Computed values

We ran DFT-HSE06 on the carbon-carbon pair (C_B–C_B) in h-boron nitride (at the measured lattice, charge +1, spin 1/2, about C2v symmetry, nucleus: N with 1 C at 1.39 Å and 2 B at 1.47 to 1.48 Å, 1.39 Å from the atom with the most spin, mean of 2 alike) and found that its principal component of A(¹⁴N) with the smallest absolute value is 0.21 MHz, its nitrogen-14 hyperfine interaction tensor eigenvalue with the middle absolute value is -5.18 MHz, its ¹⁴N HFC tensor principal value of greatest magnitude is -5.27 MHz and its core-polarization correction to the ¹⁴N Fermi-contact hyperfine coupling is -1.04 MHz.
We ran DFT-HSE06 on the germanium-calcium pair (Ge_Al–Ca_Al) in 2H-aluminum nitride (charge +1, spin 1/2, about C1 symmetry, nucleus: N with 4 Al at 1.86 to 1.91 Å, 2.79 Å from the atom with the most spin) and found that its principal component of A(¹⁴N) with the smallest absolute value is 0.48 MHz, its nitrogen-14 hyperfine interaction tensor eigenvalue with the middle absolute value is 0.49 MHz, its ¹⁴N HFC tensor principal value of greatest magnitude is 10.1 MHz and its core-polarization correction to the ¹⁴N Fermi-contact hyperfine coupling is -3.04 MHz.